Calculated properties

With r2SCAN+rVV10, we obtain for a Si dangling bond (backed by two Si and one Ge, a model of the Pb1 centre) near the interface of SiO2/Si0.75Ge0.25(001) interface with the Si0.75Ge0.25 strained to Si (1.0 Å into the Si0.75Ge0.25 from interface 1, total charge 0, reaction: Si• + H2O → Si-OH + H) (remark: one path at one site in one model; the released atom ends up bonded, not free; an end point may not be fully relaxed; not checked against measurements) an E_TS − E_IS of 1.91 eV, a reverse barrier of 1.88 eV and an energy of the final state relative to the initial state of 0.03 eV.

Calculations on a carbon dangling bond with three silicon back bonds near the interface between SiO2 and the polar surfaces of 4H-SiC (0.8 Å into the 4H-SiC from interface 2, the C face, (000-1), of 4H-SiC against SiO2, total charge 0, reaction: among the atoms of C• + HCl, a step that breaks Cl-H and forms Si-Cl and O-H) with HISS (remark: one path at one site in one model; a more direct path may be much lower; not checked against measurements) yield an E_TS − E_IS of 1.73 eV and a reverse barrier of 0.42 eV.

Calculations on an undercoordinated Si atom with three O neighbours near the interface in model 2 of SiO2 on Si(001) (2.6 Å into the amorphous SiO2 from interface 1, total charge 0, reaction: Si-H + H′2 → Si-H′ + HH′) with RPBE (remark: one path at one site in one model; the same calculation in HSE06 missed its lab check) yield an E_TS − E_IS of 2.89 eV, a reverse barrier of 2.75 eV and an energy of the final state relative to the initial state of 0.14 eV.

With HISS, we obtain for a dangling bond on a Si atom with two Si-Ge bonds and one Si-Si bond near the interface of a HfO2/SiO2 gate stack on Si0.75Ge0.25(001) pseudomorphically strained to Si (0.6 Å into the Si0.75Ge0.25 from interface 4, the lower (001) face of Si0.75Ge0.25 against SiO2, total charge 0, reaction: Si-H → H in one of that atom's back bonds) (remark: one path at one site in one model; the same calculation in HSE06 missed its lab check) an E_TS − E_IS of 1.73 eV, a reverse barrier of 0.27 eV and an energy of the final state relative to the initial state of 1.46 eV.